CaFeC, (100) film, about 12 Å thick (on the ordered crystal's own axes), with Y for the outermost Ca by PBEsol+DMFT -> long-time d-shell moment in the paramagnet (maximum over sites) 0.296 μ_B, largest unscreened (instantaneous) d-shell local moment 1.771 μ_B, mass enhancement m*/m 1.182